Within DD-RSH-CAM, tetragonal BaMoO4 is found to have a theoretical band gap of 7.46 eV. In experiments on it, the optical gap is 4.3 eV (scheelite, powder, solid-state synthesis at 900 C, crystallite size 154 nm, UV-Vis absorption).
Within HSE06 hybrid DFT, OsPdBi (F-43m) is found to have a theoretical band gap of 0.00 eV.
Within LAK, Sn3Si7 (I-4m2) is found to have a theoretical band gap of 0.00 eV.
Within r2SCAN meta-GGA, AuAg2In (Pmmm) is found to have a theoretical band gap of 0.00 eV.
Within r2SCAN+SOC, BaZrP2 (R-3m) is found to have a theoretical band gap of 0.00 eV.
Within AM05, Pb2TiNbO6 (P4/mmm) (+2% biaxial strain in the (001) plane, other dimensions held) is found to have a theoretical band gap of 0.00 eV.
Within v2-sregTM, ZnPbPAs (R3m) is found to have a theoretical band gap of 0.00 eV.
HfNbPtSe6 (P3m1) was studied in HSE06 hybrid DFT, where its theoretical band gap equals 0.00 eV.